crystal; space group; theory; result; experiment
triclinic Mg₂B₂O₅; -; HSE06; computed smallest direct gap 7.34 eV; -
BaTe3; P-421m; HSE06; computed smallest direct gap 1.60 eV; -
K₃Co₃GeO₈; P4̄; r2SCAN+U; computed smallest direct gap 1.56 eV; -
Rb₂KYF₆; R3; HSE06; computed smallest direct gap 8.38 eV; -
Lu(OH)Br2; P-1; HSE06; computed smallest direct gap 5.89 eV; -
Cs3YSb2; Ibam; HSE06; computed smallest direct gap 1.31 eV; -
YInTe₂; R3̄m; HSE06; computed smallest direct gap 1.24 eV; -
CsLiCd₃Te₄; Cm; HSE06; computed smallest direct gap 1.86 eV; -
Cu2SiH2S4; Fmm2; HSEsol; "computed smallest direct gap 3.09 eV; density 3.29 g/cm^3"; -
Na₄CdS₃; Imm2; HSE06; "computed smallest direct gap 3.01 eV; density 2.54 g/cm^3"; -
rock-salt ScN; Fm-3m; HSE06; "computed smallest direct gap 2.00 eV; density 4.33 g/cm^3"; smallest direct gap = 2.1 eV (rock-salt), density = 4.21 g/cm³ (B1)
Ca(BH₄)₂; Cm; HSE06; computed smallest direct gap 6.67 eV; -